| formula | space group | functional | magnitude of the longitudinal piezoelectric coefficient d$_{33}$ along c [pC/N] |
|---|---|---|---|
| Sc$_3$MoN$_4$ | I$\bar{4}$3m | r2SCAN, for one domain at 0 K | 0.0 |